Calculated properties

We ran PBE on calcite-type VBO₃ (+1% biaxial strain in the (0001) plane) and found that its strain normal to the (0001) plane is -1.020 %.
We ran r²SCAN on ZrLa₄Si₂O₁₂ in R3̄, no. 148 (-2.4% biaxial strain in the (0001) plane) and found that its strain normal to the (0001) plane is 1.910 %.
We ran PBEsol on WMo6 in R-3 (-3% biaxial strain in the (0001) plane) and found that its strain normal to the (0001) plane is 3.263 %.
We ran PBEsol on Al₃Ga₃As₅Sb in P3m1, no. 156 (+2% biaxial strain in the (0001) plane) and found that its strain normal to the (0001) plane is -0.976 %.
When Bi₂TeI in R3̄m, no. 166 (+1.5% biaxial strain in the (0001) plane) is calculated with PBE+D3(BJ), the strain normal to the (0001) plane is -1.875 %.
When WSeTe in P6̄m2, no. 187 (+3% biaxial strain in the (0001) plane) is calculated with rev-vdW-DF2, the strain normal to the (0001) plane is -1.506 %.
We ran PBEsol on SiC₃ in R3m, no. 160 (-0.75% biaxial strain in the (0001) plane) and found that its strain normal to the (0001) plane is 0.161 %.
When HfNbO4 in R-3m (-2% biaxial strain in the (0001) plane) is calculated with PBEsol, the strain normal to the (0001) plane is 2.662 %.
When Sb₂SSeTe in R3m, no. 160 (-1.5% biaxial strain in the (0001) plane) is calculated with PBE+D3(BJ), the strain normal to the (0001) plane is 1.614 %.
We ran PBEsol on ZrTiN2 in P-6m2 (-1.5% biaxial strain in the (0001) plane) and found that its strain normal to the (0001) plane is 0.751 %.
When HfZrMo4N6 in P3m1 (-0.8% biaxial strain in the (0001) plane) is calculated with PBE, the strain normal to the (0001) plane is 0.433 %.
When hexagonal BN (+2.4% biaxial strain in the (0001) plane) is calculated with rev-vdW-DF2, the strain normal to the (0001) plane is 0.383 %.
We ran PBEsol on Co₃Mn in R3̄m, no. 166 (-1.5% biaxial strain in the (0001) plane) and found that its strain normal to the (0001) plane is 0.980 %.
When Ga₂InLuO₆ in R3, no. 146 (-1.6% biaxial strain in the (0001) plane) is calculated with PBEsol, the strain normal to the (0001) plane is 1.445 %.
We ran PBEsol on Sn₂Zn₃Pt₃ in P6̄m2, no. 187 (-1.5% biaxial strain in the (0001) plane) and found that its strain normal to the (0001) plane is 1.500 %.
When NiAs-type MoN in P63/mmc (+0.75% biaxial strain in the (0001) plane) is calculated with PBEsol, the strain normal to the (0001) plane is -0.448 %.
When PtCrK₄F₁₂ in R3̄m, no. 166 (+1% biaxial strain in the (0001) plane) is calculated with PBE, the strain normal to the (0001) plane is -0.908 %.
We ran PBEsol on PbCdSSe in R3m, no. 160 (+0.8% biaxial strain in the (0001) plane) and found that its strain normal to the (0001) plane is -0.893 %.
We ran PBE on TiSnPb₂O₆ in R3m, no. 160 (+1% biaxial strain in the (0001) plane) and found that its strain normal to the (0001) plane is -0.602 %.
We ran PBE+D3(BJ) on ReMo₃S₈ in P6̄m2, no. 187 (-3% biaxial strain in the (0001) plane) and found that its strain normal to the (0001) plane is 1.878 %.
When TiHf₂N₃ in P3̄m1, no. 164 (-3% biaxial strain in the (0001) plane) is calculated with PBEsol, the strain normal to the (0001) plane is 2.652 %.
When Ga₂InMn₉ in P6̄2m, no. 189 (+2% biaxial strain in the (0001) plane) is calculated with PBEsol (remark: doubtful), the strain normal to the (0001) plane is -1.423 %.
When Al₂YLaO₆ in R32, no. 155 (+0.5% biaxial strain in the (0001) plane) is calculated with PBE, the strain normal to the (0001) plane is -0.234 %.
When nevskite (BiSe) in P3̄m1, no. 164 (-0.8% biaxial strain in the (0001) plane) is calculated with PBE+D3(BJ), the strain normal to the (0001) plane is 0.933 %.
When BaB2ZrO6 in R-3 (-2% biaxial strain in the (0001) plane) is calculated with PBEsol, the strain normal to the (0001) plane is 3.526 %.
We ran PBEsol on AlInMgO₄ in R3m, no. 160 (+1.6% biaxial strain in the (0001) plane) and found that its strain normal to the (0001) plane is -1.350 %.
When AlB₅N₆ in R32, no. 155 (-2% biaxial strain in the (0001) plane) is calculated with PBE+D3(BJ), the strain normal to the (0001) plane is -0.035 %.
When Hf2S2SeTe in P3m1 (-1.2% biaxial strain in the (0001) plane) is calculated with PBE+D3(BJ), the strain normal to the (0001) plane is 0.585 %.
When alpha-Ti in P63/mmc (+1% biaxial strain in the (0001) plane) is calculated with PBE, the strain normal to the (0001) plane is -0.856 %.
We ran PBE on ordered Sn₀.₃₇₅Si₀.₁₂₅Ge₀.₅ in P3m1, no. 156 (+1.5% biaxial strain in the (0001) plane) and found that its strain normal to the (0001) plane is -0.579 %.
When NbAlCr₂Se₆ in R3, no. 146 (-0.75% biaxial strain in the (0001) plane) is calculated with PBEsol, the strain normal to the (0001) plane is 0.785 %.
We ran PBEsol on 6H-SiC (-2% biaxial strain in the (0001) plane) and found that its strain normal to the (0001) plane is 0.440 %.